First-principles data

crystal  case  method  remark  result
InSe(0001) (P-6m2)/PdSe(100)  -  r2SCAN+rVV10 with HSE06 band edges  -  valence band offset ΔE_v (positive if lower in PdSe) -0.02 eV; conduction band offset ΔE_c (positive if lower in PdSe) 0.17 eV
a-Si0.9Hf0.1O1.22N0.52 in contact with GaN  -  r²SCAN  a learned potential made the glass  density ρ of the insulating film 2.963 g cm⁻³; high-frequency dielectric constant of the insulator 2.703
crystalline Ta3ZrC4 on amorphous ZrO2 with 4.5 O/nm² between them  -  r2SCAN with HSE06 band edges  a learned potential made the glass; doubtful  E_F − E_v at the interface 4.118 eV
Mo5Si3/Ga2AsSb(001) Schottky contact  -  r2SCAN with HSE06 band edges  this method failed its lab check  E_c − E_F at the interface 0.16 eV; E_F − E_v at the interface 0.25 eV
CaPtO3(010)/AgYTe2(100)  -  r2SCAN+rVV10 with HSE06 band edges  -  valence band offset ΔE_v (positive if lower in AgYTe2) -1.49 eV; conduction band offset ΔE_c (positive if lower in AgYTe2) 0.18 eV
R-3 La4Ti3O12(0001) on P42/mnm SnO2(101)  -  r2SCAN+rVV10 with HSE06 band edges  -  valence band offset ΔE_v (positive if lower in SnO2) 0.90 eV; conduction band offset ΔE_c (positive if lower in SnO2) 2.54 eV
Cu2ZnSiTe4(001)/SrCuAs(10-10)  -  r2SCAN+rVV10 with HSE06 band edges  -  valence band offset ΔE_v (positive if lower in SrCuAs) -0.77 eV; conduction band offset ΔE_c (positive if lower in SrCuAs) -0.41 eV
Ba/a-HfO2 stack  -  r²SCAN  a learned potential made the glass  vacuum work function of the separated metal slab 2.315 eV
B-type pentoxide-structured Nb2O5(110)/Ag(001) interface  -  r2SCAN+rVV10  -  metal–substrate distance 2.14 Å
ZrSi2/GaSb(110) Schottky contact  -  r²SCAN  -  interfacial energy γ 0.68 J/m^2
anti-rutile-structured Ti2N(110)/Zr(0001) interface  -  r2SCAN+rVV10  -  work of separation W_sep 3.62 J/m^2; metal–substrate work of adhesion W_a (not exceeding 2σ_metal) 3.62 J/m^2; contact angle 31 degrees; metal–substrate distance 1.77 Å
Ti2Pd3/InAlAs2(110) Schottky contact  -  r2SCAN with HSE06 band edges  this method failed its lab check  E_c − E_F at the interface 0.49 eV; E_F − E_v at the interface 0.87 eV
crystalline NbTaC2 on amorphous Al2O3 with 7 O/nm² between them  -  r²SCAN  a learned potential made the glass  vacuum work function of the separated metal slab 5.039 eV
Y segregated on the Ti site at the C49-TiSi2(010)/Si(001) contact interface  2D concentration of 1.69×10¹⁴ atoms per cm²  r²SCAN  the contact is strongly strained; a lone dopant may differ; an idealized interface; this method failed its lab check  E_rel of an interstitial in bulk Si vs. the main interface site 4.22 eV; substitutional impurity energy on the Ti site in the second atomic layer of C49-TiSi2, relative to the main interface site 0.00 eV; relative energy of a dopant substituting for Ti in bulk C49-TiSi2 (main interface site = 0) 1.63 eV
vertical PdS2/PtTe2 heterostructure of monolayers  -  r2SCAN+rVV10 with HSE06 band edges  -  conduction band offset ΔE_c (positive if lower in PtTe2) -0.059 eV
Hf2S(10-10) on SrGa2Te4(010)  -  r2SCAN+rVV10  -  shortest interatomic distance across the interface 2.84 Å; interfacial dipole shift 1.00 eV
Ti impurity in Cu  -  r²SCAN  -  stacking-fault energy slope 0.781 mJ/m² per at.%; stacking fault energy at zero solute concentration 51.074 mJ/m²; misfit volume ΔV 5.157 Å3
Sc5Pb3 on Ge(111)  -  r²SCAN  -  interfacial energy γ -0.79 J/m^2
TaS2/Si(100) Schottky contact  -  r2SCAN with HSE06 band edges  this method failed its lab check  E_c − E_F at the interface 0.55 eV; E_F − E_v at the interface 0.57 eV
crystalline W/a-HfO2 stack, with 7 O/nm² at the interface  -  r²SCAN  a learned potential made the glass  vacuum work function of the separated metal slab 5.602 eV; ideal work of separation with unrelaxed surfaces 2.536 J/m^2
P-4m2 AlInP2(001) [zincblende (100)] on Pnma LaYO3(100)  -  r2SCAN+rVV10  -  work of separation W_sep 0.95 J/m^2; shortest interatomic distance across the interface 2.11 Å; interfacial dipole shift 1.19 eV
Ni3B/Si(110) Schottky contact  -  r²SCAN  -  interfacial energy γ -0.04 J/m^2
Co in place of Pt at the interface of PtSi(110) on Si(111)  1.3×10¹⁴ per cm²  r²SCAN  an idealized interface; this method failed its lab check  E_rel of an interstitial in bulk Si vs. the main interface site 2.12 eV; E(Pt site, 2nd PtSi atomic layer) − E(main interface site) 0.00 eV; energy on the Pt site in the third PtSi atomic layer relative to the main interface site 0.11 eV; site energy when replacing platinum in the interior of PtSi, with the main interface site taken as zero -0.36 eV
W-terminated tungsten carbide-structured WC(0001)/Al(111) interface  -  r2SCAN+rVV10  this method failed its lab check  work of separation W_sep 4.09 J/m^2; metal–substrate work of adhesion W_a (not exceeding 2σ_metal) 2.06 J/m^2; contact angle 0 degrees
IrSi/SiGe(100) Schottky contact  -  r²SCAN  -  interfacial energy γ 1.16 J/m^2
vertical GaSe/Sb2Te3 heterostructure of monolayers  -  r2SCAN+rVV10 with HSE06 band edges  -  conduction band offset ΔE_c (positive if lower in Sb2Te3) 1.082 eV
GaP0.5As0.5/Ge heterojunction, (110) orientation, at the in-plane lattice constant of Ge  -  HSE06 + SOC  -  valence band offset ΔE_v (positive if lower in Ge) -0.745 eV; calculated energy gap of GaP0.5As0.5 1.643 eV; calculated energy gap of Ge 0.716 eV
TaNi3(010) on PbPo(111)  -  r2SCAN+rVV10  -  shortest interatomic distance across the interface 2.59 Å; interfacial dipole shift 1.35 eV
Pmc21 AlGaN2(010) on Im-3m Ta(100)  -  r2SCAN+rVV10  an idealized interface; this method failed its lab check  ion-clamped inverse interfacial capacitance C_i⁻¹ -1.7 m²/F; ΔEOT (frozen ions) -0.6 Å
delafossite-structured PtCoO2(01−12)/NiAl(110) interface  -  r2SCAN+rVV10  -  metal–substrate distance 1.74 Å
LaGa2(0001)/ZrSe2(0001) stack  -  r2SCAN+rVV10 with HSE06 band edges  this method failed a lab check: a barrier's change between two metals on one substrate  E_c − E_F at the interface 0.14 eV; E_F − E_v at the interface 0.71 eV
YSi/Si(110) Schottky contact, with As segregated at the interface  -  r2SCAN with HSE06 band edges  this method failed its lab check  E_c − E_F at the interface 0.45 eV; E_F − E_v at the interface 0.67 eV